We ran RPBE ΔSCF on r²SCAN+rVV10 geometries on a surface Mo atom (bonded to 10 Mo, and to I of the adsorbate; level with the adsorbate-free surface's top heavy atom; one of 2 alike) beside intact adsorbed HI on bare Mo(110) (coverage 0.89 per nm²) (remark: its lab check passed, but had no case like this; at best metastable, as a reacted form is lower) and found that its BE(Mo 3d5/2) relative to the Fermi edge with single-line experimental calibration is 227.69 eV and its XPS chemical shift of Mo 3d5/2 from the substrate component is -0.21 eV.